At the r²SCAN level, Ti3Ta2Re4Pd (P4/mmm) (species: O2) shows an energy given off on taking up O2 of 9.78 eV per molecule and a mass that the first step takes up as O2 of 0.6 %.

According to r²SCAN, hexagonal Hf7B10N2 (P-6m2) (species: O2) has an energy given off on taking up O2 of 9.63 eV per molecule and a mass that the first step takes up as O2 of 2.6 %.

According to r²SCAN, YHf2Re6 (Cmcm) (species: O2) has an energy given off on taking up O2 of 12.33 eV per molecule and a mass that the first step takes up as O2 of 1.5 %.

At the r²SCAN+rVV10 level, tetragonal Ba2La8Al2Sb2O3 (I4/mmm) (species: O2) shows an energy given off on taking up O2 of 12.34 eV per molecule and a mass that the first step takes up as O2 of 0.8 %.

At the r²SCAN level, trigonal Sc7Al (P-3m1) (species: O2) shows an energy given off on taking up O2 of 13.29 eV per molecule and a mass that the first step takes up as O2 of 4.7 %.